Co4Cu3 (I4/mmm) / r2SCAN / average DOS within approximately ±0.2 eV of the Fermi level 0.610 states/eV per atom / spin polarization near the Fermi level -56.59 % / max. atomic spin moment m_s 1.785 Bohr magnetons
CCo2MgRh (P4/mmm), +1.5% biaxial strain in the (001) plane / r2SCAN / average DOS within approximately ±0.2 eV of the Fermi level 0.486 states/eV per atom / spin polarization near the Fermi level -8.48 % / max. atomic spin moment m_s 1.349 Bohr magnetons
Ni2P2Sr (I4/mmm) / PBEsol / average DOS within approximately ±0.2 eV of the Fermi level 0.630 states/eV per atom
BaLa2Ir (R-3m), +0.5% biaxial strain in the (0001) plane / HSE06 / average DOS within approximately ±0.2 eV of the Fermi level 0.765 states/eV per atom / strain energy E_s 0.392 meV per atom / average of the two in-plane principal stresses (tension taken as positive) 0.319 GPa
Co2NiW (I-4m2) / r2SCAN-L / average DOS within approximately ±0.2 eV of the Fermi level 0.942 states/eV per atom / mean Fermi velocity ⟨v_F⟩ 2.102 10⁵ m/s / spin polarization near the Fermi level -37.72 % / max. atomic spin moment m_s 1.014 Bohr magnetons
HfZr4Zn (P4/mmm), -0.75% biaxial strain in the (100) plane / PBEsol / average DOS within approximately ±0.2 eV of the Fermi level 1.200 states/eV per atom / strain energy E_s 1.183 meV per atom / average of the two in-plane principal stresses (tension taken as positive) -1.169 GPa
HfRh5Y4 (P4/mmm), +0.5% uniaxial strain along [001] / r2SCAN / average DOS within approximately ±0.2 eV of the Fermi level 0.462 states/eV per atom / applied uniaxial stress (σ > 0 for tension) 0.861 GPa
Si2C3 (R3m), at 4 GPa / r2SCAN+rVV10 (remark: doubtful: the cell's symmetry or starting geometry may have kept it from a lower structure) / average DOS within approximately ±0.2 eV of the Fermi level 0.121 states/eV per atom